## ZnSe in R-3m
HSE06+D3(BJ) results
remark: doubtful: it includes the strain energy of another functional's geometry
formation energy: -0.65 eV/atom
experiment: ZnSe (F-43m): formation enthalpy = -38 kcal/mol, or -0.824 eV/atom (298 K)

## MnGaNO in Pca21
PBEsol+DMFT results
remark: not the ground state
calculated band gap: 2.52 eV

## SnB2O3F2 in P31m
r2SCAN results
elastic constant C13: 19.23 GPa
elastic constant C33: 64.78 GPa
elastic constant C44: 33.70 GPa
Poisson's ratio (Hill average): 0.191
longitudinal speed of sound in a polycrystal: 5.604 km/s
transverse speed of sound in a polycrystal: 3.465 km/s

## tetragonal NiPtCo6 in P4/nmm, No. 129
EAM (force field) results
elastic constant C44: 96.41 GPa
Poisson's ratio (Hill average): 0.354
longitudinal speed of sound in a polycrystal: 4.883 km/s
transverse speed of sound in a polycrystal: 2.320 km/s
elastic Debye temperature: 344.5 K

## CaYCu2Ga in Imm2
r²SCAN-L results
remark: doubtful: it includes the strain energy of another functional's geometry
formation energy: -0.35 eV/atom

## HfZrTiSe6 in Cm
HSE06+D3 results
calculated smallest direct gap: 0.882 eV

## Pb2HfNbO6 in P4/mmm
HSE06 results
remark: doubtful
density of states within about 0.2 eV of the Fermi level: 0.382 states/eV per atom

## cubic Ta12IrRh3 in Fm-3, No. 202
r2SCAN results
formation energy: -0.40 eV/atom